First-principles data

Compound; Space group; Functional; MCA constant [MJ/m³]; Magnetocrystalline anisotropy (MCA) [meV per magnetic atom]
MnPd6Au; P4/mmm; r²SCAN + SOC; -0.18; -0.14